Calculated properties

Compound; Space group; Case; Functional; Remark; Result
gas-phase dissociative electron attachment e⁻ + CuH(acac) → CuH + acac⁻; -; acac: acetylacetonato; ωB97M-V//ωB97X-D3(BJ); not checked against measurements; thermodynamic energy threshold E_thr at 0 K -0.20 eV
gas-phase dissociative ionization e⁻ + RuMeF2 → RuMeF + F⁺ + 2 e⁻; -; -; CCSD(T)//ωB97X-D3(BJ); not checked against measurements; thermodynamic energy threshold E_thr at 0 K 22.01 eV
diamond cubic Si; Fd3̄m, cubic; Sb(Si)-Hᵢ, charge 0, atom: Si with 3 Si at 2.34 to 2.35 Å and 1 Sb at 2.56 Å, 2.6 Å from the defect; r2SCAN ΔSCF; "such values missed their lab check; one k-point can split like atoms by about 0.3 eV; the frozen core may make Si's shifts 10 to 20% too large"; "ΔE_B(Si 2p) relative to the perfect crystal 0.14 eV; initial-state component of the silicon 2p XPS chemical shift, referenced to the defect-free host 0.21 eV; final-state contribution to the Si 2p core-level shift relative to the perfect crystal -0.07 eV"
vanadium–gold neutral-atom pair in isolation; -; ΔE = E_pair − ΣE_atom, lowest electronic state identified; scalar-relativistic Hartree-Fock; not checked against measurements; "E_int at R = 1.3 Å 43.68 eV; E_int at R = 1.4 Å 29.49 eV; E_int at R = 1.5 Å 20.12 eV; E_int at R = 1.6 Å 13.40 eV; E_int at R = 1.8 Å 5.584 eV; E_int at R = 2 Å 1.745 eV"
Ga₂O₃ in the amorphous phase; -; "H on metal at an O vacancy holding one H (charge -1; with two electrons trapped on metals)"; r²SCAN; "such values missed their lab check, which had only other elements; a learned potential made the glass; some sites include a lasting rearrangement of the glass; most sites are probably less stable than at charge +1"; "mean magnitude of the ²H quadrupolar coupling constant C_Q over 12 sites 0.077 MHz; ²H quadrupole coupling e²qQ/h (C_Q), smallest magnitude among 12 sites 0.057 MHz; unsigned quadrupolar coupling C_Q of the ²H nucleus, greatest value among 12 sites 0.101 MHz; standard deviation (1σ) of the magnitude of the ²H quadrupolar coupling constant C_Q over 12 sites 0.013 MHz; size of the quadrupole coupling C_Q of ²H (mean over the 4 sites where it's bonded to 1 Ga) 0.081 MHz; size of the quadrupole coupling C_Q of ²H (mean over the 8 sites where it's bonded to 2 Ga) 0.076 MHz"
the aqueous cleavage of the Si-N bond of SiF3-NHSiH3 (a cluster model of silicon nitride) by F⁻; -; 3 further explicit waters, etchant at 1 mol/L, associative path; LC-ωPBE-D3(BJ)/SMD//B3LYP-D4; "this method missed its lab check; the change with temperature is unreliable; ωB97M-V's Si-N barriers are far below those from measured etch rates"; lg(k/s⁻¹) per bond from Eyring theory at 80 °C and c(etchant) = 1 mol/L 5.9
amorphous ternary oxide containing indium and zinc in a mole ratio of 5 to 1; -; "In atom (bonded to 6 O; 2.57 Å from the defect) at an O vacancy holding two H (charge +2; as one H on metal and a hydroxyl; the missing O was bonded to 3 In; nearest metals In at 2.1 Å, In at 2.1 Å, In at 2.3 Å, In at 3.4 Å and In at 3.6 Å)"; LAK on r2SCAN geometries; "such values missed their lab check, which had only other elements; a learned potential made the glass; includes a lasting rearrangement of the glass; the sign means little, as η is near 1"; quadrupole coupling constant C_Q of ¹¹⁵In -167 MHz
removal of a neutral CF₃ fragment from GeH₃(CF₃)⁺ in vacuum to leave GeH₃⁺; -; -; ωB97M-V//ωB97X-D3(BJ); not checked against measurements; energy of dissociation at 0 K 0.76 eV
cubic In₂O₃; -; Liᵢ defect, net charge +1 per defect, number density 1 x 10^20/cm^3, scattering by free charge carriers excluded; HSE06 (partly with r2SCAN force constants) + T-matrix and Boltzmann transport; "the same calculation in r2SCAN missed its lab check on dopants that give free carriers; the defect's scattering is probably a little low"; "phononic thermal conductivity k_ph at 200 K 19.8 W/m-K; phononic thermal conductivity k_ph at 400 K 8.84 W/m-K; phononic thermal conductivity k_ph at 600 K 6.00 W/m-K"
surface step BHOC(CH₃)(CHC(CH₃)(O))* → BOC(CH₃)(CHC(CH₃)(O))* + H* on the Ir(111) surface; -; -; harmonic transition-state theory on optB88-vdW//rev-vdW-DF2; "the same calculation in rev-vdW-DF2 missed its lab check on barriers; no saddle, as the path falls straight to the products"; "lg(k_fwd/s⁻¹) at 200 °C 9.7; lg(k_fwd/s⁻¹) at 300 °C 10.1; lg(k_fwd/s⁻¹) at 400 °C 10.4; lg(k_rev/s⁻¹) at 300 °C, site-normalised, unit coverages 5.0"
model SiOCH: methylated a-SiO₂, 2.8 Si-CH₃ nm⁻², 1.4 OH nm⁻²; -; reaction O-H* + RuCp2 → O-Ru(C5H5)* + CpH (RuCp2 = bis(cyclopentadienyl)ruthenium), in-plane cell area 1.45 nm²; r2SCAN+rVV10; "this method missed its lab check on barriers; a lower path may exist; one patch of a glass that a learned potential made; the slab may have a lower form"; "activation barrier relative to the adsorbed state 2.11 eV; transition-state energy relative to the separated reactants 1.35 eV"
elementary step SiBrCl₃* + * → SiBrCl₂* + Cl* on tetragonal WSi₂(112) with Si termination; -; -; r2SCAN+rVV10//rev-vdW-DF2; not checked against measurements; Δ_rE for separately adsorbed species -1.68 eV